DFT results

sapphire (Al2O3), W_Al, in its lowest form at each charge; DD-r²SCAN (remark: not checked against measurements); relaxation volume for q = +2, EF at the VBM 9.2 Å3; relaxation volume in charge state +2 with the Fermi level at the conduction band minimum 25.3 Å3